| formula | theory | remark | result |
|---|---|---|---|
| H interstitial in 3:1:2 (In:Ga:Zn) amorphous In-Ga-Zn oxide | HISS | a learned potential made the glass; not checked against measurements | σ(E_m,min) over sites, proton hop to another O, q = +1 0.25 eV |
| interstitial H in amorphous In-Ga-O with an In/Ga atomic ratio of 2/1 | DD-PBE0 | a learned potential made the glass; not checked against measurements; in r2SCAN it would probably ionise first at some sites | std. dev. of the lowest single-hop energy barrier over sites, H migration among metal sites, charge state -1 0.31 eV |
| an O vacancy holding one H in amorphous In-Ga-Zn oxide (In:Ga:Zn = 1:3:2) | DD-PBE0 | a learned potential made the glass; not checked against measurements | standard deviation over sites of the lowest single-hop barrier, charge +1, from H on metal to a hydroxyl 0.22 eV; std. dev. of the lowest single-hop energy barrier over sites, H migration among metal sites, charge state +1 0.83 eV |
| V_O+2H complex in a-InGaZnO (In:Ga:Zn = 4:1:1) | HSE06 (relaxed in HSE06) | a learned potential made the glass; not checked against measurements; in r2SCAN it would probably ionise first at some sites | std. dev. of the lowest single-hop energy barrier over sites, H migration among metal sites, charge state 0 0.30 eV |
| H interstitial in 10:1:1 (In:Ga:Zn) amorphous In-Ga-Zn oxide | DFT-r2SCAN | a learned potential made the glass; not checked against measurements | σ(E_m,min) over sites, proton hop to another O, q = +1 0.26 eV |
| V_O+2H complex in a-InGaZnO (In:Ga:Zn = 4:2:3) | DD-PBE0 | a learned potential made the glass; not checked against measurements; in r2SCAN it would probably ionise first at some sites; a larger cell would probably lower r2SCAN's barrier at some sites | s.d. among sites of the barrier for the easiest single hop taking two metal-bound hydrogen atoms to one metal-bound hydrogen atom and an OH group (defect charge 0) 0.45 eV |
| V_O+2H complex in a-InGaZnO (In:Ga:Zn = 3:2:1) | DFT-r2SCAN | a learned potential made the glass; not checked against measurements; in r2SCAN it would probably ionise first at some sites | std. dev. of the lowest single-hop energy barrier over sites, H migration among metal sites, charge state 0 0.30 eV; s.d. among sites of the barrier for the easiest single hop taking two metal-bound hydrogen atoms to one metal-bound hydrogen atom and an OH group (defect charge 0) 0.48 eV |
| one H atom captured in an O vacancy in a-InGaZnO_x (In:Ga:Zn = 2:1:2) | HSE06 (relaxed in HSE06) | a learned potential made the glass; not checked against measurements | std. dev. of the lowest single-hop energy barrier over sites, H migration among metal sites, charge state +1 0.87 eV |
| O vacancy holding two H in amorphous Ga-Zn oxide (Ga:Zn = 1:2) | DFT-HSE06 | a learned potential made the glass; not checked against measurements | std. dev. of the lowest single-hop energy barrier over sites, H migration among metal sites, charge state 0 0.27 eV; s.d. among sites of the barrier for the easiest single hop taking two metal-bound hydrogen atoms to one metal-bound hydrogen atom and an OH group (defect charge 0) 0.35 eV; site-to-site standard deviation of the minimum single-hop activation energy for 2 M–H → H2 (q = 0) 0.42 eV |
| V_O filled by one H in amorphous InGaZnO4 (cooling rate = 270 K/ps) | HISS | a learned potential made the glass; not checked against measurements; in r2SCAN it would probably ionise first at some sites | standard deviation over sites of the lowest single-hop barrier, charge +1, from H on metal to a hydroxyl 0.33 eV; std. dev. of the lowest single-hop energy barrier over sites, H migration among metal sites, charge state +1 0.59 eV |
| H interstitial in 5:1:6 (In:Ga:Zn) amorphous In-Ga-Zn oxide | HISS | a learned potential made the glass; not checked against measurements; in r2SCAN it would probably ionise first at some sites | std. dev. of the lowest single-hop energy barrier over sites, H migration among metal sites, charge state -1 0.44 eV |
| H interstitial in 2:1:3 (In:Ga:Zn) amorphous In-Ga-Zn oxide | DD-PBE0 | a learned potential made the glass; not checked against measurements; only 10 of 28 sites gave a value; in r2SCAN it would probably ionise first at some sites; a larger cell would probably lower r2SCAN's barrier at most sites | standard deviation over sites of the lowest single-hop barrier, charge -1, from H on metal to a hydroxyl 0.32 eV |
| interstitial H in amorphous In-Zn-O with an In/Zn atomic ratio of 1/3 | HISS | a learned potential made the glass; not checked against measurements; in r2SCAN it would probably ionise first at some sites; a larger cell would probably lower r2SCAN's barrier at some sites | std. dev. of the lowest single-hop energy barrier over sites, H migration among metal sites, charge state -1 0.43 eV |
| O vacancy holding two H in amorphous In-Ga oxide (In:Ga = 1:2) | HISS | a learned potential made the glass; not checked against measurements; a larger cell would probably lower r2SCAN's barrier at some sites | site-to-site standard deviation of the minimum single-hop activation energy for 2 M–H → H2 (q = 0) 0.71 eV; s.d. among sites of the barrier for the easiest single hop taking two metal-bound hydrogen atoms to one metal-bound hydrogen atom and an OH group (defect charge 0) 0.71 eV |
| H-occupied O vacancy in amorphous Ga-Zn oxide with Ga:Zn = 1:1 | DD-PBE0 | a learned potential made the glass; not checked against measurements | standard deviation over sites of the lowest single-hop barrier, charge +1, from H on metal to a hydroxyl 0.28 eV; std. dev. of the lowest single-hop energy barrier over sites, H migration among metal sites, charge state +1 0.84 eV |
| an O vacancy holding one H in amorphous In-Ga-Zn oxide (In:Ga:Zn = 1:2:1) | HISS | a learned potential made the glass; not checked against measurements; in r2SCAN it would probably ionise first at some sites | standard deviation over sites of the lowest single-hop barrier, charge +1, from H on metal to a hydroxyl 0.35 eV; std. dev. of the lowest single-hop energy barrier over sites, H migration among metal sites, charge state +1 0.47 eV |